Simulation summary

Compound  Space group  Theory  Electronic density of states at the Fermi level N(EF) [per eV per atom]
Pu₂N₂Te  I4/mmm  r2SCAN  0.36
CuTeSe₄  P2/c  r2SCAN+rVV10  0.45
Zn₄RhMg  Pmma  r2SCAN  0.30
BaCuUS4  P21/m  r2SCAN  0.13